DFT results

According to DFT-PBEsol, PbK₂Sb₂ (Ibam) has a ΔHf of -0.2 eV per atom.
At the PET-OMAD-S (machine-learned potential) level, PbK₂SSe (P2₁/m) shows a Hill-averaged shear modulus GH of 9.10 GPa, a Young's modulus E in the Hill approximation of 22.77 GPa, a ν_VRH of 0.252, a longitudinal sound speed in the polycrystalline material of 2.723 km/s, a transverse wave speed cT in a polycrystalline solid of 1.568 km/s and a Debye characteristic temperature from elastic data of 157.6 K.